DFT results

Within r2SCAN+rVV10, a metal-ferroelectric-metal stack of (111)-oriented Pca2_1 Hf0.5Zr0.5O2 and Pt(111) electrodes at zero bias (6 cation planes thick, ordered alloy, fcc Pt strained to fit the film, abrupt single-domain model, polarization counted from cubic fluorite, with Al in place of all the outermost cations and 1/2 O removed for each outermost cation at its top interface, polarized toward the top interface, planes counted from the interface that the polarization points away from) (remark: not checked against measurements; an electrode reconstructed) is found to have a polar cation–anion offset (out of plane, cation plane no. 1) of 0.14 Å, a polar cation–anion offset (out of plane, cation plane no. 2) of 0.18 Å, a polar cation–anion offset (out of plane, cation plane no. 3) of 0.18 Å, a polar cation–anion offset (out of plane, cation plane no. 4) of 0.18 Å and a polar cation–anion offset (out of plane, cation plane no. 5) of 0.18 Å.

a wurtzite Al0.67Sc0.33N(0001) thin-film capacitor with its top and bottom Pt(111) electrodes shorted together (8 cation planes thick, ordered alloy with zigzag chains of the rarer cation, fcc Pt strained to fit the film, abrupt single-domain model, with Al in place of the metal of the electrode's first plane at its top interface, polarized away from the top interface, planes counted from the interface that the polarization points away from) was studied in r2SCAN+rVV10 (remark: not checked against measurements; an electrode reconstructed), where its polar cation–anion offset (out of plane, cation plane no. 1) equals 0.47 Å, its polar cation–anion offset (out of plane, cation plane no. 2) equals 0.50 Å, its polar cation–anion offset (out of plane, cation plane no. 3) equals 0.51 Å, its polar cation–anion offset (out of plane, cation plane no. 4) equals 0.51 Å, its polar cation–anion offset (out of plane, cation plane no. 5) equals 0.50 Å and its polar cation–anion offset (out of plane, cation plane no. 6) equals 0.50 Å.

Within r2SCAN+rVV10, a short-circuited stack of SrO-terminated SrRuO3(001) bottom electrode, tetragonal P4mm BaTiO3 (001) film and Ag(001) top electrode (17-cation-plane film with TiO2 terminations, cubic-perovskite SrRuO3 and fcc Ag matched to the film in-plane lattice, sharp interfaces, single domain, P pointing toward the bottom interface, planes counted from the top) (remark: not checked against measurements) is found to have a polar cation–anion offset (out of plane, cation plane no. 1) of 0.17 Å, a polar cation–anion offset (out of plane, cation plane no. 2) of 0.09 Å, a polar cation–anion offset (out of plane, cation plane no. 3) of 0.16 Å, a polar cation–anion offset (out of plane, cation plane no. 4) of 0.13 Å, a polar cation–anion offset (out of plane, cation plane no. 5) of 0.15 Å and a polar cation–anion offset (out of plane, cation plane no. 6) of 0.13 Å.

a shorted capacitor of wurtzite Al0.67Sc0.33N (0001) between Mo(110) electrodes (8 cation planes thick, ordered alloy with zigzag chains of the rarer cation, bcc Mo strained to fit the film, abrupt single-domain model, with W in place of the metal of the electrode's first plane at its top interface, polarized toward the top interface, planes counted from the interface that the polarization points away from) was studied in r2SCAN+rVV10 (remark: not checked against measurements), where its polar cation–anion offset (out of plane, cation plane no. 1) equals 0.54 Å, its polar cation–anion offset (out of plane, cation plane no. 2) equals 0.51 Å, its polar cation–anion offset (out of plane, cation plane no. 3) equals 0.52 Å, its polar cation–anion offset (out of plane, cation plane no. 4) equals 0.52 Å, its polar cation–anion offset (out of plane, cation plane no. 5) equals 0.52 Å and its polar cation–anion offset (out of plane, cation plane no. 6) equals 0.52 Å.

Within r2SCAN+rVV10, a metal-ferroelectric-metal stack of (111)-oriented Pca2_1 Hf0.5Zr0.5O2 and Ir(111) electrodes at zero bias (6 cation planes thick, ordered alloy, fcc Ir strained to fit the film, abrupt single-domain model, polarization counted from cubic fluorite, polarized from bottom to top, with one O vacancy just under cation plane 6 from the bottom (by its place in the cubic fluorite), on a site that is fourfold in the bulk, one per 45 Å², neutral cell, planes counted from the interface that the polarization points away from) (remark: not checked against measurements) is found to have a polar cation–anion offset (out of plane, cation plane no. 1) of 0.09 Å, a polar cation–anion offset (out of plane, cation plane no. 2) of 0.14 Å, a polar cation–anion offset (out of plane, cation plane no. 3) of 0.13 Å, a polar cation–anion offset (out of plane, cation plane no. 4) of 0.13 Å, a polar cation–anion offset (out of plane, cation plane no. 5) of 0.10 Å and a polar cation–anion offset (out of plane, cation plane no. 6) of 0.39 Å.

a zero-bias MIM junction of FE HfO2(111) (Pca2_1) with Ru(0001) on both sides (6 cation planes thick, hcp Ru strained to fit the film, abrupt single-domain model, polarization counted from cubic fluorite, with 1/2 H added for each outermost cation at its top interface, polarized toward the top interface, planes counted from the interface that the polarization points away from) was studied in r2SCAN+rVV10 (remark: not checked against measurements), where its polar cation–anion offset (out of plane, cation plane no. 1) equals 0.15 Å, its polar cation–anion offset (out of plane, cation plane no. 2) equals 0.18 Å, its polar cation–anion offset (out of plane, cation plane no. 3) equals 0.17 Å, its polar cation–anion offset (out of plane, cation plane no. 4) equals 0.18 Å, its polar cation–anion offset (out of plane, cation plane no. 5) equals 0.17 Å and its polar cation–anion offset (out of plane, cation plane no. 6) equals 0.21 Å.